Q: What does r2SCAN give for AlCo3 (P4/mmm, no. 123)?
A: The ΔE_f is -0.25 eV/atom.

Task: estimate the r2SCAN result for Ir6NbTi5 (Immm, no. 71).
Answer: plasma energy 3.56 eV, root mean square (RMS) electron velocity on the Fermi surface 3.94 ×10⁵ m/s, product of electrical resistivity ρ and carrier mean free path λ 18.3 ×10⁻¹⁶ Ω m², lowest Drude plasma frequency 3.41 eV, maximum Drude plasma frequency 3.67 eV and ρλ product along the best axis 14.7 ×10⁻¹⁶ Ω m²

Q: What does r2SCAN give for Zr2Mn3Ni (R-3m)?
A: The unscreened Drude ħω_p is 3.27 eV, the minimum unscreened ħω_p over polarizations is 3.12 eV, the lowest plasmon energy is 16.34 eV, the solar energy absorption of an opaque layer is 42 %, the daylight transmittance of a 10 nm film is 20 % and the hyperbolic window width is 0.00 eV.

Task: estimate the r2SCAN result for Hf2MoSb (P4/mmm).
Answer: reflectivity (450 nm) 51 %, reflectivity (550 nm) 51 %, reflectivity (633 nm) 50 % and reflectivity (650 nm) 50 %

Q: What does r2SCAN give for Ba2Cu3GaSn4 (P-4m2)?
A: The imaginary part of the dielectric constant due to interband transitions at 3 eV is 14 and the imaginary part of the dielectric constant due to interband transitions at 5 eV is 6.7.

Q: What does r2SCAN give for Pd6TiLa (P4/mmm, no. 123)?
A: The K_0 is 147 GPa.

Task: estimate the r2SCAN result for AuCu2Ca5 (I4/mcm, no. 140).
Answer: imaginary part of the dielectric constant due to interband transitions at 3 eV 3.3 and imaginary part of the dielectric constant due to interband transitions at 5 eV 3.5

Task: estimate the r2SCAN result for GaIn3Ca2 (Pmm2, no. 25).
Answer: V/N 25.9 Å3/atom

Q: What does r2SCAN give for Li4P2O8·4H2O (P21/c)?
A: The elastic constant C44 is 20.0 GPa, the elastic constant C55 is 23.9 GPa, the elastic constant C66 is 22.8 GPa, the elastic constant C15 is 2.7 GPa, the elastic constant C25 is 1.2 GPa and the elastic constant C35 is 8.7 GPa.

Q: What does r2SCAN give for Ga5PtRu4 (P4/mmm, no. 123)?
A: The unscreened Drude ħω_p is 5.75 eV, the minimum unscreened ħω_p over polarizations is 4.35 eV, the lowest plasmon energy is 19.58 eV, the solar energy absorption of an opaque layer is 41 %, the daylight transmittance of a 10 nm film is 36 % and the hyperbolic window width is 0.00 eV.

Q: What does r²SCAN+rVV10 give for HCl (Cmc21, no. 36)?
A: The closest H–Cl contact distance is 1.31 Å.

Q: What does r2SCAN give for Mn2PrSi2 (I4/mmm, no. 139)?
A: The real relative permittivity (n² − k²) at 633 nm is 13 and the imaginary permittivity ε″ at 633 nm is 16.

Task: estimate the r2SCAN result for Y3Pt7Ge2 (Cmmm).
Answer: Y 4d contribution to N(E_F) in states per eV per Y atom 0.44, Pt 5d contribution to N(E_F) in states per eV per Pt atom 0.22, Ge 4s contribution to N(E_F) in states per eV per Ge atom 0.039 and Ge 4p contribution to N(E_F) in states per eV per Ge atom 0.31

Task: estimate the r²SCAN+rVV10 result for SnBi6Se10 (R-3m, no. 166).
Answer: CBM effective mass 0.21 m0

Task: estimate the HSE06 result for CaGeTe2 (Pm, no. 6).
Answer: calculated E_g^dir 1.39 eV

Q: What does r2SCAN give for Al3Cu2NiHf2Y (Amm2, no. 38)?
A: The unscreened Drude ħω_p is 3.24 eV, the minimum unscreened ħω_p over polarizations is 2.83 eV, the lowest plasmon energy is 15.43 eV, the solar energy absorption of an opaque layer is 44 %, the daylight transmittance of a 10 nm film is 24 % and the hyperbolic window width is 0.00 eV.

Q: What does r2SCAN give for Al3Os2 (I4/mmm, no. 139)?
A: The mean Bader atomic volume of osmium is 26.9 Å3 and the mean Bader atomic volume of aluminum is 4.8 Å3.

Q: What does r2SCAN give for Ir2YCaGe4 (Immm, no. 71)?
A: The Ca 3d contribution to N(E_F) in states per eV per Ca atom is 0.18, the Y 4d contribution to N(E_F) in states per eV per Y atom is 0.41, the Ir 5d contribution to N(E_F) in states per eV per Ir atom is 0.34, the Ge 4s contribution to N(E_F) in states per eV per Ge atom is 0.025 and the Ge 4p contribution to N(E_F) in states per eV per Ge atom is 0.23.

Task: estimate the r2SCAN result for Hg3Ce (P63/mmc, no. 194).
Answer: maximum ρλ over the transport axes 19.7 ×10⁻¹⁶ Ω m²

Task: estimate the r²SCAN+rVV10 result for TlRbSiSeS2 (C2/m, no. 12).
Answer: b-axis hole effective mass 0.38 m0, m_h at 16° to [100] 5.0 m0 and hole effective mass m_h* at 16° from the (001) normal 7.0 m0

Task: estimate the r2SCAN result for Sr3In2Se6O18 (R-3c, no. 167).
Answer: calculated E_g^dir 4.40 eV

Q: What does r2SCAN give for Ir8W (I4/mmm, no. 139)?
A: The imaginary part of the dielectric constant due to interband transitions at 0.5 eV is 209, the imaginary part of the dielectric constant due to interband transitions at 0.75 eV is 105, the imaginary part of the dielectric constant due to interband transitions at 1 eV is 68, the imaginary part of the dielectric constant due to interband transitions at 1.25 eV is 48, the imaginary part of the dielectric constant due to interband transitions at 1.5 eV is 42 and the imaginary part of the dielectric constant due to interband transitions at 2 eV is 48.

Task: estimate the r2SCAN result for OsNa2Rb2O6 (C2/m, no. 12).
Answer: per-atom electron population of the occupied Rb(4p) states 5.9, centre of gravity of the occupied Rb 4p states with respect to the top of the valence band -9.58 eV, per-atom electron population of the occupied Os(5d) states 4.6, centre of gravity of the occupied Os 5d states with respect to the top of the valence band -5.24 eV, per-atom electron population of the occupied O(2p) states 4.9 and centre of gravity of the occupied O 2p states with respect to the top of the valence band -1.78 eV

Task: estimate the r2SCAN result for Pt6VSb (P4/mmm, no. 123).
Answer: average Bader charge of V 1.42 e, average Bader charge of Pt -0.40 e and average Bader charge of Sb 0.99 e

Q: What does r2SCAN give for PtMoTa6 (I4/mmm, no. 139)?
A: The imaginary part of the dielectric constant due to interband transitions at 3 eV is 18 and the imaginary part of the dielectric constant due to interband transitions at 5 eV is 13.

Task: estimate the r2SCAN result for NpBaLiN3 (Cmcm, no. 63).
Answer: convex hull distance ΔE_hull 0.0 meV/atom, cohesion energy 4.91 eV/atom, density ρ 7.91 g/cc and energy of formation including the spin-orbit interaction -1.227 eV/atom

Task: estimate the r²SCAN+rVV10 result for CuTlI2Br6 (P-1, no. 2).
Answer: closest Cu–Br contact distance 2.40 Å, closest I–Br contact distance 2.70 Å and closest Tl–Br contact distance 2.89 Å

Task: estimate the r²SCAN+U result for MnGe2O6 (C2/c, no. 15).
Answer: elastic constant C46 -11.7 GPa

Task: estimate the r²SCAN+rVV10 result for HoErNCl3 (C2/m).
Answer: b-axis hole effective mass 0.80 m0

Task: estimate the r2SCAN result for Al2Cu2Pd2TiMg (P-4m2, no. 115).
Answer: average Bader charge of Mg 1.61 e, average Bader charge of Ti 1.46 e, average Bader charge of Pd -1.94 e, average Bader charge of Cu -0.87 e and average Bader charge of Al 1.28 e

Task: estimate the r2SCAN result for Au5Cs7H2 (Immm, no. 71).
Answer: reflection dip wavelength λ_dip 600 nm and dip reflectance 7 %

Q: What does HSE06 give for PbCa2SrCl8 (P2/m, no. 10)?
A: The calculated band gap E_g is 5.38 eV.